Simulation summary

At the r2SCAN+rVV10 level, AgBr$_{2}$ (space group No. 164) shows a net magnetization of 0.3 Bohr magnetons per atom.

According to optB86b-vdW, LaCl2F (space group P63/mmc) has a net magnetization of 0.0 Bohr magnetons per atom.

At the r2SCAN+rVV10 level, Rb$_{2}$CsAs (space group No. 164) shows a net magnetization of 0.0 Bohr magnetons per atom.

At the HSE06 level, GeO$_{2}$ (space group No. 62) shows a net magnetization of 0.0 Bohr magnetons per atom.

According to PBE, LiAuS (space group Fddd) has a net magnetization of 0.0 Bohr magnetons per atom.

At the r2SCAN level, ThFe4As12 (space group Im-3) shows a net magnetization of 0.0 Bohr magnetons per atom.

At the r2SCAN+U level, CoO2 (space group I41/amd) shows a net magnetization of 0.0 Bohr magnetons per atom.

According to PBE, FeCs$_{2}$O$_{2}$F (space group No. 20) has a net magnetization of 0.0 Bohr magnetons per atom.

According to r2SCAN, defect pyrochlore TaCsTeO$_{6}$ (space group No. 74) has a net magnetization of 0.0 Bohr magnetons per atom.

According to PBE, Os$_{3}$UB$_{2}$ (space group No. 191) has a net magnetization of 0.0 Bohr magnetons per atom.

According to r2SCAN, Re$_{2}$AcNaO$_{6}$ (space group No. 51) has a net magnetization of 0.0 Bohr magnetons per atom.

According to r2SCAN+rVV10, CsAsO3 (space group Pbcm) has a net magnetization of 0.0 Bohr magnetons per atom.

At the PBE level, CoRhIn2 (space group P4/mmm) shows a net magnetization of 0.0 Bohr magnetons per atom.

According to r2SCAN+rVV10, PdNi$_{2}$S$_{6}$ (space group No. 14) has a net magnetization of 0.0 Bohr magnetons per atom.

At the r2SCAN level, CaKSb (space group No. 216) shows a net magnetization of 0.0 Bohr magnetons per atom.

According to r2SCAN, AlGe$_{2}$As$_{3}$ (space group No. 160) has a net magnetization of 0.0 Bohr magnetons per atom.